TiSnPt2S7Te (Cm) by PBEsol (remark: doubtful: the gap is so narrow that the bands may be inverted) → electron effective mass 0.36 m₀
Na2BaSnCl6 (R3) by TASK → electron effective mass 2.39 m₀
Na2InSbI3Br3 (P1) by rev-vdW-DF2 → electron effective mass 0.67 m₀
Na2PbGeTe4 (I-42m) by r2SCAN → electron effective mass 0.26 m₀
KLaPo2 (P63/mmc) by PBEsol → electron effective mass 0.53 m₀
LaAlSe2 (Pmn21) by HISS → electron effective mass 0.68 m₀
Ga5As4Sb (R3m) by HISS+SOC → electron effective mass 0.07 m₀
ordered MgSe0.5Te0.5 (R-3m) by WC → electron effective mass 0.24 m₀